* Cu3O4Sr (Pm-3n, #223), neutral point defect V_O, 32-atom supercell, referenced to the pure elements: HSE06 (remark: doubtful: it includes the strain energy of another functional's geometry) defect formation energy 0.75 eV